Computed values

Formula & Space group & Case & Theory & Remark & Result \\
\hline
[TiF$_4$(OH)(H$_2$O)]²⁻ dissolved in water & - & octahedral coordination, spin doublet & ωB97M-V/SMD//B3LYP-D4 with no outer waters & - & highest occupied molecular orbital (HOMO) energy -6.520 eV; ε$_{LUMO}$ (orbital may be diffuse) 0.813 eV; continuum solvation free energy ΔG$_{solv}$ -948.7 kJ mol⁻¹; electric dipole moment with respect to the center of mass 8.50 D \\
unpassivated, adsorbate-free Ge(001) surface, 2×1 & - & reaction AsH3(g) → AsH2* + H* (dissociative adsorption; AsH2 goes to the Ge atom and H to the P atom) at the two atoms of one dimer (bare Ge and bare P), periodic surface cell, 2.56 nm² & r2SCAN+rVV10 & - & difference in zero-point energy between the transition state and the separated reactants -0.03 eV; change in the product's energy relative to the separated reactants on including ZPE 0.07 eV \\
3C-SiC & F-43m & C on Si's site next to a vacancy of Si, in its lowest form at each charge & DD-r2SCAN & the spin is unsure; not checked against measurements & lowest eigenvalue of the elastic dipole tensor in charge state -1, with the Fermi level at the VBM (positive for lattice expansion) -14.3 eV; intermediate principal value of the force dipole tensor (elastic dipole, positive for dilation of the crystal) in the -1 charge state, E$_F$ at the valence band top -12.0 eV; largest eigenvalue of the defect force-dipole tensor at charge -1, with the Fermi level at the valence band edge (positive when the defect expands the lattice) -5.6 eV \\
alpha-aluminium oxide & R$\bar{3}$c, rhombohedral & zirconium–carbon complex ($\mathrm{Zr_{Al}}$–$\mathrm{C_{O}}$), energetically preferred configuration in each charge state & HSE06 & not checked against measurements & relaxation volume at charge -1, Fermi level at the top of the valence band 17.6 Å³; relaxation volume in charge state -1 with the Fermi level at the conduction band minimum 9.3 Å³; slope of defect formation energy vs. (001) biaxial tensile strain, charge state -1, Fermi level at VBM -575 meV/%; rate of change of the formation energy with uniaxial-stress tensile strain along [100], q = -1, Fermi energy at the valence band edge, lowest value over orientations -209 meV/%; max ∂E$_{form}$/∂ε for [100] uniaxial stress, tension positive, maximum taken over orientations, charge state q = -1, ε$_F$ = VBM -194 meV/% \\
cleavage of the Si–N bond of the silicon nitride cluster model SiF$_3$-NHSiH$_3$ by H$_3$PO$_4$ in aqueous solution & - & 4 extra explicit H2O, [etchant] = 1 M, associative pathway & ωB97M-V/C-PCM//B3LYP-D4 & this method missed its lab check; another path, with a much lower barrier, may be taken instead; ωB97M-V's Si-N barriers are far below those from measured etch rates & Gibbs free energy barrier at 25 °C (largest rise from the reactants or any preceding minimum) 52.8 kJ mol⁻¹; log10 of the reaction rate per bond in 1/s from the Eyring equation at 25 °C with 1 M etchant 3.5 \\
amorphous ternary oxide containing indium and gallium in a mole ratio of 3 to 1 & - & H on metal at an O vacancy holding two H (charge +2) & HSE06 on r2SCAN geometries & such values missed their lab check, which had only other elements; a learned potential made the glass; some sites include a lasting rearrangement of the glass & site-averaged ²H NMR quadrupolar coupling magnitude C_Q (8 sites) 0.057 MHz; ²H quadrupole coupling e²qQ/h (C_Q), smallest magnitude among 8 sites 0.022 MHz; upper end of the range of ²H C_Q magnitudes at 8 sites 0.101 MHz; 1σ dispersion in the magnitude of C_Q (e²qQ/h) for ²H over 8 sites 0.030 MHz \\
reaction 2 NiCp(NO)(g) + 3/2 [AlCl3]2(g) + 15/2 H2(g) → Ni2Al3(s) + 2 CpH(g) + N2(g) + 9 HCl(g) + 2 H2O(g) & - & - & optB88-vdW//rev-vdW-DF2 & this method missed its lab check, putting depositions too far uphill & electronic energy of reaction 3.80 eV; thermodynamic driving force as ΔG of reaction at 200 °C, each gas at 1 bar 1.74 eV; thermodynamic driving force as ΔG of reaction at 300 °C, each gas at 1 bar 1.23 eV; thermodynamic driving force as ΔG of reaction at 400 °C, each gas at 1 bar 0.74 eV \\
diamond-cubic germanium & - & oxygen–boron complex ($\mathrm{O_{i}}$–$\mathrm{B_{Ge}}$), at the measured lattice, charge -1, C1 but nearly Cs symmetry, local vibrational mode: the 5th highest of 5 & r2SCAN & - & ω$_{harm}$ 304 cm^-1; ω$_{harm}$ (¹⁶O→¹⁸O at defect O) 302 cm^-1 \\
amorphous InGaZnO_x (In/Ga/Zn molar ratio 3/1/1) & - & O atom (bonded to 2 In, 1 Ga and 1 Zn; 2.55 Å from the defect) at an O vacancy with one H 2.9 Å away (charge -1; as H on metal; the missing O was bonded to 2 In, 1 Ga and 1 Zn; the metals nearest to the vacant site are Ga at 1.4 Å, In at 2.0 Å, In at 2.2 Å, Zn at 2.4 Å and Ga at 3.2 Å) & r2SCAN & not checked against measurements; a learned potential made the glass; the structure isn't a minimum in HSE06; it may ionize in a larger cell; metals trap two of the electrons, and in HSE06 such forms are almost never as stable as charge +1; without the cell's charged background, about 0.2 eV higher per unit of positive charge; with the core hole its sign may differ & initial-state O 1s core-level binding energy shift relative to the O average in the defect-free film 0.30 eV; defect-induced initial-state shift in the O 1s binding energy of the same atom 0.01 eV \\
Ir atom inserted into amorphous TiO$_2$ & - & charge state +1, averaged over cells & r2SCAN & a learned potential made the glass & Bader charge on the iridium (Ir) atom before migration 0.73 e; total spin magnetic moment at the initial NEB endpoint 0.0 Bohr magnetons; nearest-neighbor distance of Ir in the initial state of migration 1.97 Å; glass strain energy at the initial minimum of the migration path 1.33 eV \\
[Cu(C$_{10}$H$_{13}$N$_2$O$_8$)]⁻ dissolved in water & - & distorted octahedral, doublet, ligand bound by 2 amine N and 4 carboxyl O, protonated at carboxyl O; ligand, in any protonation state: ethylenediaminetetraacetate & B3LYP-D4/C-PCM with no outer waters & - & internuclear distance between the most positively charged H and the O bonded to it 0.977 Å; ZPVE 656.4 kJ mol⁻¹; coordination number of copper 6 \\
non-crystalline HfO$_2$ carrying 6.7 OH per nm² of surface & - & C atom (in C6H18N3Zr; bonded to 3 H and N; one of 6 alike) of the adsorbed product of the step O-H* + Zr(NMe2)4 → O-Zr(NMe2)3* + HNMe2, adsorbate coverage of 0.84 per nm² & PBEsol ΔSCF on r2SCAN+rVV10 geometries & its lab check passed, but had no case like this; one small patch, and a learned potential made the glass; the product may have lower forms & C 1s core-level binding energy (CLBE, from the surface's pre-adsorption vacuum level, aligned to one measured peak) 289.58 eV \\